DFT results

| Formula | Symmetry | Functional | Result |
|---|---|---|---|
| LuAlO3 | No. 167 | DFT-r2SCAN | hole eff. mass (ab plane) 3.3 m₀; m*_h,∥c 0.50 m₀ |
| SmOF | No. 62 | DFT-r2SCAN | elastic stiffness constant C11 174 GPa; elastic stiffness constant C12 81.1 GPa; elastic stiffness constant C13 114 GPa; elastic stiffness constant C22 211 GPa; elastic stiffness constant C23 121 GPa; elastic stiffness constant C33 250 GPa |